Computed values

According to N12, the (010) surface of SrZrSe3 (Pnma) (7.9 Å film) has an electron affinity of 3.68 eV.

According to HSEsol, GdRu2B2 (Fddd) has a net moment of 1.40 μB/atom.

At the DFT-PBEsol level, N substituting for O (site 1 of 3) in K2S2O5 (P21/m) (1 in 20) shows a net spin moment of the cell of 1 μB and a largest spin moment on one atom of 0.121 μB.

At the MACE-MPA-0 (machine-learned potential) level, Bi substituting for Fe in FeIn2Se4 (I-4) (1 in 5) shows a substitution energy of 0.28 eV.

According to hybrid DFT (HSE06), orthorhombic RuNi2Pt3 (Amm2) (remark: doubtful: it includes the strain energy of another functional's geometry) has an energy of mixing from RuNi5 and RuPt5 in the Amm2 structure of -250.7 meV/atom.

At the DFT-PBEsol level, monoclinic Sc4SbS4 (C2/m) shows a density of states within about 0.4 eV of the Fermi level of 0.318 states/eV per atom.

At the MACE-MPA-0 (machine-learned potential) level, cubic Na6TeSeH2 (Fm-3m) shows a shear modulus (Hill average) of 19.06 GPa, a Young's modulus (Hill average) of 45.09 GPa, a highest zone-centre vibration of the computed cell of 762.5 cm⁻¹, an energy of mixing from Na3TeH and Na3SeH in the Pm-3m structure of 10.01 meV/atom, a Poisson's ratio (Hill average) of 0.183 and a longitudinal speed of sound in a polycrystal of 4.155 km/s.

According to DFT (r2SCAN), trigonal Pd2NiTe6 (P-31m) has a volume of 24.6 Å³/atom.